GGA-PBEsol run on monoclinic Cu5Pd3Sn3 (Cm, No. 8) (remark: doubtful: the cell and its end members may not have kept one structure) finished: mixing energy relative to Pd8Sn3 and Cu8Sn3 in the C2/m structure = -63.41 meV/atom
DFT-LDA run on monoclinic Cu6Pd2Sn3 (C2/m, No. 12) (remark: doubtful: it includes the strain energy of another functional's geometry) finished: mixing energy relative to Pd8Sn3 and Cu8Sn3 in the C2/m structure = -38.06 meV/atom